First-principles data

r2SCAN on r2SCAN+rVV10 geometries run on clean m-HfO2(-111), Cl atom (bonded to 2 Hf of the surface) of the adsorbed product of the step ZrCl4 → ZrCl3* + Cl*, adsorption density 0.76 nm⁻² (remark: the product may have lower forms) finished: initial-state Bader charge of Cl (no core hole) = -0.70 e, atoms-in-molecules (AIM) charge on Cl with the core vacancy present and its charge counted = 0.03 e, number of electrons gained by the adsorbate on core-hole formation from Bader analysis, which overestimates the charge transfer = 0.22
r²SCAN run on Nb2N in P-31m, Cl migration by the interstitial mechanism, at rest Cl takes a site of N and pushes that atom out, at the highest saddle for diffusion within the (001) plane, Cl next to 6 Nb and 4 N finished: q_Bader(Cl) = -0.92 e, V_Bader(Cl) = 14.8 Å^3